Within r2SCAN+rVV10//rev-vdW-DF2, the (110) surface of Mo5Si3 [I4/mcm] (outer planes as cut: Mo2Si2/Mo2/Si/Mo2 at depths of 0.0/1.4/2.3/2.4 Å, axes: 9.7 × 9.7 × 4.9 Å) (remark: not checked against measurements) is found to have a work function of 4.68 eV.

Mg on Zn's site next to Zn on Ga's site in InGaZnO4 [P2/m] (Ga and Zn ordered in rows, charge 0, spin 1/2, about C1 symmetry, nucleus: In with 6 O at 2.16 to 2.21 Å, 4.61 Å from the atom with the most spin) was studied in PBEsol on HSE06 geometries (remark: the isotropic part lacks core polarization), where its isotropic ¹¹⁵In hyperfine coupling a equals -7.25 MHz and its axial ¹¹⁵In hyperfine coupling b (A∥ = a + 2b) equals 0.38 MHz.

Within r2SCAN meta-GGA, Sr/Hf co-substituted wurtzite AlN with cation-site fractions of 4.17% Sr and 4.17% Hf (unstressed, disorder represented by a single Al$_{44}$Sr$_{2}$Hf$_{2}$N$_{48}$ quasirandom cell) (remark: the same calculation in r2SCAN+rVV10 missed its lab check) is found to have an electromechanical coupling kt² of 7.9 %.

Within r2SCAN+rVV10, Cu_6 on clean TiC(100) (non-reacted adsorption configuration) (remark: this method missed its lab check) is found to have an energy of the heaped or upright form less the flat-lying form of 0.23 eV.

Within RPBE//r2SCAN+rVV10, the etch step *RuO3 + *O → RuO4(g) (the Ru is an adatom, and takes O from the terrace) on O-covered Ru(0001) (1.0 O atoms per nm² on the terrace) (cell area 1.01 nm²) (remark: not checked against measurements; a higher saddle may lie on the way; a structure isn't fully relaxed; its electronic state is in doubt; the saddle may be that of another motion) is found to have a reverse barrier (from an intermediate) of -0.07 eV.

Within HSE06 hybrid DFT, free-standing single layer of 1T-PtSe$_{2}$ with one adsorbed gold atom (remark: depends on the cell's size; such values missed their lab check) is found to have a transition level above valence band (0/-1) of 1.58 eV, a transition level below conduction band (0/-1) of 0.40 eV and a transition level relative to the vacuum level (0/-1) of -4.55 eV.

a two-atom system of uncharged Sn and Bi in free space (lowest-energy state found, μ > 0 for Bi(δ+) polarity) was studied in scalar-relativistic r2SCAN, where its dipole moment (1.5 Å apart) equals 0.12 D, its dipole moment (1.6 Å apart) equals 0.02 D, its dipole moment (1.8 Å apart) equals -0.16 D, its dipole moment (2 Å apart) equals -0.34 D, its dipole moment (2.2 Å apart) equals -0.52 D and its dipole moment (2.4 Å apart) equals -0.71 D.

Within r2SCAN+rVV10 on rescaled r2SCAN geometries, the N interstitial ($\mathrm{N_{i}}$) in iridium monosilicide [#62] (most stable position, N coordination: 1 Si + 3 Ir, N precursor: NH$_{3}$, by-product: H$_{2}$) (remark: not checked against measurements) is found to have a solution energy (without zero-point energy) of 2.67 eV and a solution energy (with zero-point energy from r2SCAN) of 2.27 eV.

Within ωB97M-V/SMD//B3LYP-D4 with no outer waters, the aqueous conversion of [Sb(C3H2O4)(OH)(H2O)] (seesaw, singlet, ligand bound by 2 carboxyl O) to [Sb(C3H3O4)(OH)2] (trigonal pyramidal, singlet, ligand bound by 1 carboxyl O, protonated at carboxyl O) (balanced by liquid water; ligand, in any protonation state: malonate) (remark: not checked against measurements) is found to have a standard Gibbs energy change at 25 °C of 3.4 kJ/mol.

Na$_{3}$Hg$_{2}$ [#136] (r2SCAN-relaxed structure) was studied in LAK + Boltzmann transport with a constant mean free path (remark: the same calculation in r2SCAN missed its lab check; so anisotropic that a polycrystal's value can lie far from the mean), where its ordinary weak-field Hall coefficient at 295 K (negative if electron-like) (field along a) equals 0.491 ×10⁻¹⁰ m³/C, its ordinary weak-field Hall coefficient at 295 K (negative if electron-like) (field along c) equals -10.5 ×10⁻¹⁰ m³/C and its ordinary weak-field Hall coefficient at 295 K (negative if electron-like) (averaged over directions) equals -3.18 ×10⁻¹⁰ m³/C.

A Zn atom (bonded to 4 O at 1.89 to 2.06 Å) in amorphous phase of In-Ga-Zn-O with 4:1:1 cation stoichiometry (pristine structure from quench run 3) was studied in r2SCAN meta-GGA (remark: such values missed their lab check; a learned potential made the glass), where its quadrupole coupling C_Q of ⁶⁷Zn equals -22.3 MHz and its field-gradient asymmetry η equals 0.77.

Pca21-phase ZrO$_{2}$ doped with 3.12% Al and 3.12% Gd (cation-site basis) and containing 1.56% compensating O vacancies (O-site basis) (σ = 0, Zr$_{30}$AlGdO$_{63}$ SQS (one configuration), homogeneous P reversal through Pbcm, O anions traversing the metal planes) was studied in r2SCAN meta-GGA (remark: the same calculation in r2SCAN+rVV10 missed its lab check; real films switch at far lower fields), where its intrinsic coercive field from the path's steepest slope (forward) equals 12.7 MV/cm and its intrinsic coercive field from the path's steepest slope (backward) equals 12.4 MV/cm.